[rev-vdW-DF2] C2H4 adsorbed on the Mo/N-terminated (001) surface of β-Mo2N: change in zero-point vibrational energy (ZPVE) upon adsorption = -0.06 eV, net Bader charge of the adsorbate = -0.73 e, Δφ on adsorption at 1.08 nm² per adsorbate = -0.22 eV, ω_max of the adsorbate (harmonic) = 2803 cm⁻¹
[rev-vdW-DF2] cyclo[C(CH3)CH2CH2CH2CH] adsorbed on Ir(111): change in zero-point vibrational energy (ZPVE) upon adsorption = -0.03 eV, net Bader charge of the adsorbate = -0.06 e, Δφ on adsorption at 1.03 nm² per adsorbate = -0.95 eV, ω_max of the adsorbate (harmonic) = 2985 cm⁻¹
[rev-vdW-DF2] Al(N(CH3)2)2(iPr-amd) adsorbed on Al-terminated θ-CuAl2(001), iPr-amd: N,N'-diisopropylacetamidinate: change in zero-point vibrational energy (ZPVE) upon adsorption = 0.1 eV, net Bader charge of the adsorbate = -0.48 e, Δφ on adsorption at 1.83 nm² per adsorbate = -1.29 eV, ω_max of the adsorbate (harmonic) = 3090 cm⁻¹
[rev-vdW-DF2] SiH3OC(CH3)(CHC(CH3)(O)) adsorbed on Si-terminated IrSi(011) (axes b < a < c) (remark: a lower, chelated state may have been missed): change in zero-point vibrational energy (ZPVE) upon adsorption = -0.02 eV, net Bader charge of the adsorbate = -0.86 e, Δφ on adsorption at 1.57 nm² per adsorbate = -0.61 eV, ω_max of the adsorbate (harmonic) = 3081 cm⁻¹
[rev-vdW-DF2] SiH3OH on W(110) (remark: some starts fell apart, so it may be short-lived): change in zero-point vibrational energy (ZPVE) upon adsorption = -0.03 eV, net Bader charge of the adsorbate = -0.66 e, Δφ on adsorption at 1.14 nm² per adsorbate = -0.27 eV, ω_max of the adsorbate (harmonic) = 3721 cm⁻¹
[rev-vdW-DF2] CH3CCH on Al-terminated Al3Ta(110): change in zero-point vibrational energy (ZPVE) upon adsorption = 0.05 eV, net Bader charge of the adsorbate = -1.63 e, Δφ on adsorption at 1.4 nm² per adsorbate = -0.13 eV, ω_max of the adsorbate (harmonic) = 2976 cm⁻¹
[rev-vdW-DF2] CH3C(CH2)CH3 on Si-terminated Mo5Si3(110): change in zero-point vibrational energy (ZPVE) upon adsorption = 0.04 eV, net Bader charge of the adsorbate = -1.14 e, Δφ on adsorption at 1.01 nm² per adsorbate = -0.50 eV, ω_max of the adsorbate (harmonic) = 2994 cm⁻¹
[rev-vdW-DF2] CH3CH2OH on Ni(111): change in zero-point vibrational energy (ZPVE) upon adsorption = 0.02 eV, net Bader charge of the adsorbate = 0.02 e, Δφ on adsorption at 0.85 nm² per adsorbate = -1.00 eV, ω_max of the adsorbate (harmonic) = 3528 cm⁻¹
[rev-vdW-DF2] CO adsorbate on a Ni/Si-terminated NiSi(010) slab (bulk axes b < a < c): change in zero-point vibrational energy (ZPVE) upon adsorption = 0.07 eV, net Bader charge of the adsorbate = -0.19 e, Δφ on adsorption at 1.16 nm² per adsorbate = 0.07 eV, ω_max of the adsorbate (harmonic) = 2010 cm⁻¹
[rev-vdW-DF2] Co(CO)3(NO) on Co(0001) (remark: a ligand is bound by another atom than usual; some starts fell apart, so it may be short-lived): change in zero-point vibrational energy (ZPVE) upon adsorption = -0.06 eV, net Bader charge of the adsorbate = -1.58 e, Δφ on adsorption at 0.85 nm² per adsorbate = 0.47 eV, ω_max of the adsorbate (harmonic) = 2046 cm⁻¹
[rev-vdW-DF2] Si3H8 adsorbed on Si/Ti-terminated Ti5Si3(0001) (remark: the program warned about an electronic state): change in zero-point vibrational energy (ZPVE) upon adsorption = 0 eV, net Bader charge of the adsorbate = -0.90 e, Δφ on adsorption at 1.44 nm² per adsorbate = 0.01 eV, ω_max of the adsorbate (harmonic) = 2160 cm⁻¹
[rev-vdW-DF2] Mo(PhEt)2 adsorbed on Mo(321), PhEt: ethylbenzene: change in zero-point vibrational energy (ZPVE) upon adsorption = -0.2 eV, net Bader charge of the adsorbate = -1.64 e, Δφ on adsorption at 1.67 nm² per adsorbate = -0.77 eV, ω_max of the adsorbate (harmonic) = 3096 cm⁻¹
[rev-vdW-DF2] SiCl3CH2CHCH2 adsorbed on Si-terminated NiSi2(111): change in zero-point vibrational energy (ZPVE) upon adsorption = 0.03 eV, net Bader charge of the adsorbate = -1.17 e, Δφ on adsorption at 1.15 nm² per adsorbate = -0.03 eV, ω_max of the adsorbate (harmonic) = 2961 cm⁻¹
[rev-vdW-DF2] cyclo[C(CH2CH3)(SiI3)CHCHCHCH]* on Ru/Si-terminated CsCl-type RuSi(110): change in zero-point vibrational energy (ZPVE) upon adsorption = 0.01 eV, net Bader charge of the adsorbate = 0.13 e, Δφ on adsorption at 1.7 nm² per adsorbate = -0.82 eV, ω_max of the adsorbate (harmonic) = 3133 cm⁻¹
[rev-vdW-DF2] SiH3OCH(CH2N(CH3)2)(CH3) adsorbed on the nickel-terminated (100) surface of δ-phase Ni2Si (indexed with b < a < c) (remark: some starts fell apart, so it may be short-lived): change in zero-point vibrational energy (ZPVE) upon adsorption = -0.01 eV, net Bader charge of the adsorbate = 0.06 e, Δφ on adsorption at 1.05 nm² per adsorbate = -0.81 eV, ω_max of the adsorbate (harmonic) = 3100 cm⁻¹
[rev-vdW-DF2] CH2NH on Cu(111): change in zero-point vibrational energy (ZPVE) upon adsorption = 0.06 eV, net Bader charge of the adsorbate = 0.04 e, Δφ on adsorption at 0.9 nm² per adsorbate = -1.19 eV, ω_max of the adsorbate (harmonic) = 3341 cm⁻¹
[rev-vdW-DF2] CH3CHCH2 adsorbed on Ru(10-11): change in zero-point vibrational energy (ZPVE) upon adsorption = -0.04 eV, net Bader charge of the adsorbate = -0.31 e, Δφ on adsorption at 0.93 nm² per adsorbate = -0.66 eV, ω_max of the adsorbate (harmonic) = 3035 cm⁻¹
[rev-vdW-DF2] Si3H8 on the mixed cobalt/silicon-terminated CoSi (100) surface (remark: an adsorbate has partly split; some starts fell apart, so it may be short-lived): change in zero-point vibrational energy (ZPVE) upon adsorption = -0.02 eV, net Bader charge of the adsorbate = 0.05 e, Δφ on adsorption at 1.17 nm² per adsorbate = -0.01 eV, ω_max of the adsorbate (harmonic) = 2144 cm⁻¹
[rev-vdW-DF2] SiHBr3 adsorbed on Si-terminated tetragonal WSi2(112): change in zero-point vibrational energy (ZPVE) upon adsorption = 0.02 eV, net Bader charge of the adsorbate = -0.02 e, Δφ on adsorption at 1.24 nm² per adsorbate = -0.30 eV, ω_max of the adsorbate (harmonic) = 2210 cm⁻¹
[rev-vdW-DF2] CH4 adsorbed on N-terminated ε-TaN(10-11): change in zero-point vibrational energy (ZPVE) upon adsorption = 0.03 eV, net Bader charge of the adsorbate = -0.03 e, Δφ on adsorption at 1.12 nm² per adsorbate = -0.40 eV, ω_max of the adsorbate (harmonic) = 3085 cm⁻¹
[rev-vdW-DF2] Rh(EtCp)(CO)2 adsorbed on Rh(111): change in zero-point vibrational energy (ZPVE) upon adsorption = -0.02 eV, net Bader charge of the adsorbate = -0.06 e, Δφ on adsorption at 1.57 nm² per adsorbate = -0.77 eV, ω_max of the adsorbate (harmonic) = 3151 cm⁻¹
[rev-vdW-DF2] adsorbed SiI3N(C(CH3)(NCH(CH3)2))(CH(CH3)2) species on CoSi2(111) terminated at its Si layer (remark: a lower, chelated state may have been missed): change in zero-point vibrational energy (ZPVE) upon adsorption = -0.03 eV, net Bader charge of the adsorbate = 0.03 e, Δφ on adsorption at 1.49 nm² per adsorbate = -0.38 eV, ω_max of the adsorbate (harmonic) = 3056 cm⁻¹
[rev-vdW-DF2] CH3/ScSi(010) (Sc/Si-terminated, axis convention c < a < b) (remark: the program warned about an electronic state): change in zero-point vibrational energy (ZPVE) upon adsorption = 0.1 eV, net Bader charge of the adsorbate = -0.67 e, Δφ on adsorption at 1.16 nm² per adsorbate = 0.14 eV, ω_max of the adsorbate (harmonic) = 2946 cm⁻¹
[rev-vdW-DF2] NH3 on the mixed nitrogen/titanium-terminated TiN (100) surface: change in zero-point vibrational energy (ZPVE) upon adsorption = 0.09 eV, net Bader charge of the adsorbate = 0.03 e, Δφ on adsorption at 1.07 nm² per adsorbate = -0.54 eV, ω_max of the adsorbate (harmonic) = 3454 cm⁻¹
[rev-vdW-DF2] HN(CH3)2 bound to the Si-terminated (210) face of TiSi (unit cell with b < c < a): change in zero-point vibrational energy (ZPVE) upon adsorption = 0.07 eV, net Bader charge of the adsorbate = 0.00 e, Δφ on adsorption at 0.97 nm² per adsorbate = -0.88 eV, ω_max of the adsorbate (harmonic) = 3318 cm⁻¹
[rev-vdW-DF2] CH3CHCH2 adsorbed on Hf/N-terminated HfN(100) (remark: the program warned about an electronic state): change in zero-point vibrational energy (ZPVE) upon adsorption = -0.05 eV, net Bader charge of the adsorbate = -1.10 e, Δφ on adsorption at 1.03 nm² per adsorbate = 0.49 eV, ω_max of the adsorbate (harmonic) = 2945 cm⁻¹
[rev-vdW-DF2] HF adsorbed on Si-terminated TaSi2(10-12): change in zero-point vibrational energy (ZPVE) upon adsorption = 0.03 eV, net Bader charge of the adsorbate = -0.09 e, Δφ on adsorption at 1.53 nm² per adsorbate = 0.32 eV, ω_max of the adsorbate (harmonic) = 3562 cm⁻¹
[rev-vdW-DF2] adsorbed SiI3OH on the Mo–Si-terminated t-MoSi2(110) surface (t = tetragonal): change in zero-point vibrational energy (ZPVE) upon adsorption = 0 eV, net Bader charge of the adsorbate = -0.60 e, Δφ on adsorption at 1.25 nm² per adsorbate = 0.11 eV, ω_max of the adsorbate (harmonic) = 3689 cm⁻¹
[rev-vdW-DF2] SiH3N(C(CH3)(NCH3))(CH3) adsorbed on Si-terminated MnP-type RhSi(011) (axes b < a < c) (remark: some starts fell apart, so it may be short-lived): change in zero-point vibrational energy (ZPVE) upon adsorption = 0.03 eV, net Bader charge of the adsorbate = -0.09 e, Δφ on adsorption at 1.58 nm² per adsorbate = -1.18 eV, ω_max of the adsorbate (harmonic) = 3083 cm⁻¹
[rev-vdW-DF2] H2 adsorbed on Si/Ti-terminated C54-TiSi2(131) (axes a < b < c): change in zero-point vibrational energy (ZPVE) upon adsorption = 0.1 eV, net Bader charge of the adsorbate = -0.05 e, Δφ on adsorption at 1.11 nm² per adsorbate = -0.10 eV, ω_max of the adsorbate (harmonic) = 3731 cm⁻¹
[rev-vdW-DF2] cyclo[CH2CH2CH2CH2CH2] adsorbed on Si-terminated Mo3Si(110): change in zero-point vibrational energy (ZPVE) upon adsorption = -0.01 eV, net Bader charge of the adsorbate = -0.04 e, Δφ on adsorption at 1.35 nm² per adsorbate = -0.26 eV, ω_max of the adsorbate (harmonic) = 3001 cm⁻¹
[rev-vdW-DF2] CH3NCH2 on the mixed aluminum/iridium-terminated IrAl (110) surface: change in zero-point vibrational energy (ZPVE) upon adsorption = 0.07 eV, net Bader charge of the adsorbate = -0.76 e, Δφ on adsorption at 1.02 nm² per adsorbate = -0.52 eV, ω_max of the adsorbate (harmonic) = 2980 cm⁻¹